Crystal & Space group & System & Functional & Remark & Result \\
\hline
SnZnSSe & P3m1, #156 & - & vdW-DF2 & doubtful: it includes the strain energy of another functional's geometry & ΔHf -0.51 eV/atom \\
GaSe (gallium monoselenide) & - & two-dimensional (2D) nanosheet & r2SCAN+D3(BJ) & - & calculated bandgap 2.40 eV \\
ordered ScAgCuIn0.5Ga0.5 & P-4m2, #115 & 1 + 1 superlattice & HSE06 & - & calculated bandgap 0.00 eV \\
LiAu2 & Fd-3m, #227 & - & BLYP & - & V/N 21.0 Å^3/atom \\
LaCePt8 & P4/nmm, #129 & 2 + 2 superlattice & r²SCAN & - & V/N 18.9 Å^3/atom \\
NaNbO3 & P4mm & - & r²SCAN & - & reflectivity at 589 nm 16.02 %; RI at 589 nm 2.335; optical extinction coefficient at a wavelength of 589 nm 0.000; RI at 193 nm 1.086; optical extinction coefficient at a wavelength of 193 nm 1.350 \\
La2Y2GePTe2 & Cmmm, #65 & 1 + 1 superlattice & r²SCAN & - & V/N 29.5 Å^3/atom \\
Ba4Pt2CuAu & R3m, #160 & 1 + 1 superlattice & r2SCAN+SOC & - & V/N 38.8 Å^3/atom \\